First-principles data

Formula, Symmetry, System, Functional, Remark, Result
tetragonal NbAg, "P4/nmm, no. 129", -, MS-B86bl, -, density of states N(E) averaged over approximately EF ± 0.2 eV 0.786 states/eV per atom; mean magnitude of the group velocity on the Fermi surface 3.932 10⁵ m/s
1T-TaTe2, "P-3m1, no. 164", -, LDA, -, density of states N(E) averaged over approximately EF ± 0.2 eV 0.622 states/eV per atom; mean magnitude of the group velocity on the Fermi surface 4.887 10⁵ m/s
VNb2CN2, P-3m1, -, AM05, -, density of states N(E) averaged over approximately EF ± 0.2 eV 0.601 states/eV per atom
rhombohedral Sr2N, "R-3m, no. 166", -, r2SCAN+D3(BJ), -, density of states N(E) averaged over approximately EF ± 0.2 eV 0.292 states/eV per atom; mean magnitude of the group velocity on the Fermi surface 5.089 10⁵ m/s
tetragonal YZnPb2, "P4/nmm, no. 129", -, r2SCAN-L, -, density of states N(E) averaged over approximately EF ± 0.2 eV 0.445 states/eV per atom
rhombohedral Ti5Al2CN2, "R-3m, no. 166", -, r2SCAN+SOC, -, density of states N(E) averaged over approximately EF ± 0.2 eV 0.434 states/eV per atom
orthorhombic Ti3CoPd2Ge3, "Amm2, no. 38", -, r2SCAN, -, density of states N(E) averaged over approximately EF ± 0.2 eV 0.755 states/eV per atom
orthorhombic Mn3CuAl4, "Pmmm, no. 47", +1.2% biaxial strain parallel to (001), PBEsol, -, density of states N(E) averaged over approximately EF ± 0.2 eV 0.848 states/eV per atom; spin polarization ratio near the Fermi energy -47.90 %; maximum local spin moment 1.935 μ_B; elastic strain energy 3.652 meV per atom; direction-averaged in-plane stress σip (positive for tension) 3.854 GPa
orthorhombic Ti5Ge, "Cmmm, no. 65", -, r2SCAN, -, density of states N(E) averaged over approximately EF ± 0.2 eV 0.937 states/eV per atom
trigonal Cu2Ag7, "P-31m, no. 162", under an applied pressure of 3 GPa, r2SCAN, -, density of states N(E) averaged over approximately EF ± 0.2 eV 0.227 states/eV per atom
tetragonal Fe2CrCSn, "P4/mmm, no. 123", "under biaxial strain of +2% in the (001) plane, other dimensions fixed", rVV10, -, density of states N(E) averaged over approximately EF ± 0.2 eV 0.753 states/eV per atom; spin polarization ratio near the Fermi energy -38.32 %; maximum local spin moment 1.533 μ_B; magneto-crystalline anisotropy energy per atom (positive values indicate an easy axis) 0.049 meV per atom; MAE per unit volume (positive for easy-axis anisotropy) 0.627 MJ/m³; μ_orb of the most magnetic element 0.038 μ_B
tetragonal Hf5MnRh4, "P4/mmm, no. 123", -, r2SCAN+rVV10, doubtful, density of states N(E) averaged over approximately EF ± 0.2 eV 0.719 states/eV per atom